Simulation summary

GGA-PBEsol gives the (10-10) surface of Ti2Co3Ga (P-3m1) (10.6 Å film) a work function of 4.16 eV.